DFT results

Formula	Space group	Theory	Conduction-band effective mass [m₀]
C$_{14}$H$_{22}$N$_2$NiO$_4$S$_4$	P$\bar{1}$	r2SCAN+rVV10	3.90
KTlBa$_2$F$_8$	P2/m	r2SCAN	1.20
cubic antiperovskite Ca$_3$AsN	-	r2SCAN	0.37
LiSr$_2$Al(CN$_2$)$_4$	C2/c	r2SCAN	0.87
Na$_7$Y$_2$(P$_3$O$_{10}$)(P$_2$O$_7$)$_2$	P2/c	r2SCAN	0.58
CaAgCuF$_6$	P$\bar{3}$1c	r2SCAN	3.60
cubic perovskite TlCoF$_3$	-	r2SCAN+U	44.00
La$_2$YbSnO$_6$	R$\bar{3}$	r2SCAN	0.51
Mg$_2$MnSc$_2$S$_6$	C2/m	r2SCAN	0.76
Na$_4$Y$_3$BiS$_8$	R$\bar{3}$m	r2SCAN	0.74
KPbMnBr$_6$	P$\bar{3}$1c	r2SCAN+U+rVV10	1.50
Cs$_2$ZnPo$_2$	Ibam	r2SCAN+rVV10	0.20
PbN2S2	P212121	r2SCAN+rVV10	1.60
Sr4GaRuO8	Cmmm	r2SCAN	6.80
AgAs3S5	C2/m	r2SCAN	0.26
SrYAgSe$_2$S	Cmcm	r2SCAN	0.67